{"formula": "low-density a-InGaZnO4 (ρ = 5.53 g/cm³)", "case": "Zn atom (bonded to 4 O at 1.91 to 2.03 Å), undefected host, quenched structure no. 3", "xc": "r²SCAN", "remark": "such values missed their lab check; a learned potential made the glass", "nuclear quadrupole coupling constant C_Q of ⁶⁷Zn [MHz]": -22.9, "quadrupole asymmetry parameter η": 0.51}
{"formula": "In-Ga-Zn oxide (amorphous, 2:2:1 metal atomic ratio)", "case": "Zn atom (bonded to 4 O; 2.60 Å from the defect) at interstitial H (charge +1; as a hydroxyl; nearest metals Zn at 2.3 Å, In at 2.5 Å, Zn at 2.6 Å, In at 2.6 Å and In at 2.8 Å)", "xc": "LAK on r²SCAN geometries", "remark": "such values missed their lab check; a learned potential made the glass", "nuclear quadrupole coupling constant C_Q of ⁶⁷Zn [MHz]": 28.6}